Calculated properties

CH3 on the (111) surface of iridium precovered with 7.8 CO species per nm², periodic surface cell of 1.03 square nanometres by rev-vdW-DF2 (remark: the layer rearranges into a higher form than its reference, and a lower one may exist) → shortest bond from adsorbate C to surface Ir 2.14 Å, C-H bond length within the adsorbate 1.10 Å